| formula | symmetry | functional | calculated minimum vertical band gap [eV] |
|---|---|---|---|
| WMo₂Se₂Te₄ | P6̄m2 | DD-PBE0 | 0.836 |
| Pb₄SnSTe₄ | R3̄m | mBEEF | 0.639 |
| K₂PtSe₂ | Immm | CAM-B3LYP | 5.635 |
| BeAg₂TiO₄ | I4̄2m | r2SCAN+D3(BJ) | 1.825 |